Computed values

Formula	Symmetry	System	Theory	Remark	Density of states within about 0.4 eV of the Fermi level [states/eV per atom]
Cu3Au-type MnPt$_{3}$	-	Pb at the Mn position (PbMn), sublattice concentration 1/8	DFT-HSE06	doubtful	0.488
Hf$_{2}$Ru$_{6}$C (hafnium ruthenium carbide)	Fm-3m, no. 225	-	vdW-DF-cx	-	1.040